Within PBE0-D3(BJ)/SMD//B3LYP-D4 with no outer waters, the aqueous equilibrium [WO3(OH)]⁻ + HF + H2O ⇌ [WO2F(OH)2(H2O)]⁻ (remark: not checked against measurements, and ωB97M-V/SMD's mean absolute error on binding constants is 8.1 log units) is found to have a log K at 25 °C of 3.5.

Within HISS, an O vacancy in amorphous InGaZnO4 of low density (5.53 g/cm³) (168-atom sample no. 5, Fermi level at the conduction band minimum, against ½O2) (remark: a learned potential made the glass; not checked against measurements; corrected for the glass's own relaxation) is found to have a ΔEf of the most stable configuration among the sites, q = +2 of 3.64 eV.

the gas-phase dissociation SnH(vinyl) → SnH + C2H3 was studied in ωB97M-V//ωB97X-D3(BJ) (remark: not checked against measurements), where its BDE(0 K) equals 2.72 eV.

Within optB88-vdW//rev-vdW-DF2, the reaction Co(iPr-dad)2* → Co(CH3CH(CH3)NCHCHNC(CH3)CH3)(iPr-dad)* + H* on Al/Co-terminated CoAl(110) (iPr-dad: 1,4-diisopropyl-1,4-diazabutadiene) (remark: the same calculation in rev-vdW-DF2 missed its lab check; the program warned about an electronic state) is found to have an activation barrier relative to the adsorbed reactant of 0.22 eV and an apparent activation barrier, referenced to the gas-phase reactant of -1.85 eV.

A Zn atom (bonded to 4 O; 3.16 Å from the defect) at an O vacancy holding two H (charge 0; as two H on metals; the missing O was bonded to 3 In; nearest metals In at 2.0 Å, In at 2.4 Å, In at 2.5 Å, In at 2.6 Å and In at 3.1 Å) in amorphous oxide with a metal composition of In:Ga:Zn = 5:1:6 was studied in LAK on r2SCAN geometries (remark: such values missed their lab check; a learned potential made the glass; includes a lasting rearrangement of the glass), where its QCC C_Q for Zn-67 equals -11.0 MHz.

The reaction N-AlEt2* + NH3 + NH3 → N-AlEt(NH2)* + C2H6 + NH3 (co-reactant's ligand exchange; following N-H* + AlEt3 → N-AlEt2* + C2H6; the grafted Al is bonded to one N and one NH2 of the surface) on AlN(101̄0) fully covered by NH₂ on the top Al sites and H on the top N sites, one per site (surface supercell of 0.93 nm²) was studied in HSE06-D3(BJ)//r2SCAN+rVV10 (remark: r2SCAN+rVV10 missed its lab check on barriers; a higher saddle may lie on the way; a lower path may exist), where its Ea from the adsorbed state equals 1.92 eV, its ΔE‡ measured from the infinitely separated reactants equals 1.06 eV and its energy barrier of the reverse surface reaction, from adsorbed products equals 2.50 eV.

Within B3LYP-D4/C-PCM with no outer waters, [Cu(C₅H₅N)(H₂O)₄]2+ in water (square pyramidal, doublet, ligand bound by 1 ring N; ligand, in any protonation state: pyridine) is found to have an O–H distance for the bond involving the most positive hydrogen atom of 0.973 angstrom, a vibrational ZPE of 498.4 kJ/mol and a coordination number of copper of 5.

Within ωB97M-V/SMD//B3LYP-D4 with no outer waters, [Co(C₂O₄)(H₂O)₄]⁰(aq) (octahedral, quartet, ligand bound by 2 carboxyl O; ligand, in any protonation state: oxalate) is found to have a Co–O(carboxy) WBI of 0.19, a minimum Co–water Wiberg bond order of 0.14 and a Co–H₂O Wiberg bond order (highest value) of 0.15.

Within one-shot HSE06 on r2SCAN+rVV10 orbitals and geometries, a freestanding anatase (I41/amd) TiO₂ (001) slab with 6 cation layers (cell: 2×2, cell area: 57 Å², H₂O uptake: 8 per face per cell) (remark: not checked against measurements; these methods wrongly put other TiO2 phases below rutile) is found to have an energy above the bulk rutile polymorph (P42/mnm) plus free H₂O at 0 K of -257.5 meV per cation and a ΔE_bulk of the parent crystal vs. rutile (P42/mnm) of -90.5 meV per cation.

the gas-phase dissociation GeMe(OH)⁺ → Ge(OH)⁺ + CH3 was studied in ωB97M-V//ωB97X-D3(BJ) (remark: not checked against measurements), where its D(0 K) equals 1.12 eV.

N on Ge's site in diamond-cubic Ge (Fd-3m) (at the measured lattice, charge 0, spin 1/2, about C3v symmetry, nucleus: Ge with 1 N at 2.12 Å and 3 Ge at 2.49 to 2.50 Å, with the most spin, mean of 3 alike) was studied in r2SCAN on HSE06 geometries (remark: probably depends on the cell's size; sensitive to the k-mesh; the isotropic part lacks core polarization), where its a_iso(⁷³Ge) equals -59.4 MHz and its anisotropic ⁷³Ge hyperfine coupling constant b (A∥ = a + 2b) equals -2.82 MHz.

Within optB88-vdW//rev-vdW-DF2, Al(CH₃)F* dissociation into AlF* and CH₃* on the Al/Ni-terminated NiAl(110) surface (remark: the same calculation in rev-vdW-DF2 missed its lab check) is found to have an activation barrier relative to the adsorbed reactant of 0.95 eV.

Within optB88-vdW//rev-vdW-DF2, CF_ad → Cad + F_ad on the (0001) surface of Ru (remark: the same calculation in rev-vdW-DF2 missed its lab check) is found to have an activation barrier relative to the adsorbed reactant of 0.95 eV.

the Ir2Si-terminated MnP-type IrSi(101) / 7 atomic planes of Ta-terminated rock-salt TaN(111) / Ir2Si-terminated MnP-type IrSi(101) junction (listed from the bottom up, matched at 4:12:4 surface cells, strained by up to 3.1%, each crystal's close-packed rows turned from the last one's by 13° then 13°, the two leads aligned) was studied in LAK + Landauer transport (remark: the same calculation in r2SCAN missed its lab check on sharp joins of pure metals; an idealized interface; a layer is distorted or partly rebuilt; a lower structure may exist), where its RA equals 10.4 fΩ m², its electron reflection coefficient R (mean) equals 69.4 % and its Landauer conductance divided by cross-sectional area equals 0.06651 ×10¹⁵ S/m².

Within HSE06 hybrid DFT, the Zn_Ga defect in GaN (charge 0, spin 1/2, about Cs symmetry, nucleus: N with 3 Ga at 1.91 to 1.93 Å and 1 Zn at 1.99 Å, 3.32 Å from the atom with the most spin, mean of 2 alike) is found to have a principal component of A(¹⁴N) with the smallest absolute value of -1.08 MHz, an intermediate-magnitude principal value of the ¹⁴N hyperfine tensor of -1.09 MHz, a largest-magnitude principal value of the ¹⁴N hyperfine tensor of 8.77 MHz and a core contribution to A_iso(¹⁴N) of -3.29 MHz.

Within r2SCAN+rVV10, a shorted metal/AlN/metal structure ((0001)-oriented wurtzite film, Ru(0001) electrodes) (8 cation planes thick, hcp Ru strained to fit the film, abrupt single-domain model, planes counted from the interface that the polarization points away from) (remark: not checked against measurements) is found to have a N(EF) in cation plane 7 of 0.0034 per eV per cation and a N(EF) in cation plane 8 of 0.010 per eV per cation.